Calculated properties

GaTi₄C₂ (Cmcm) by r2SCAN => highest phonon frequency 631 cm-1, mean phonon frequency 336 cm-1, Debye temperature of the mean phonon frequency 645 K, widest phonon gap 120 cm-1, zero point energy 62.5 meV/atom, isochoric specific heat at 298 K 0.484 J/(g K)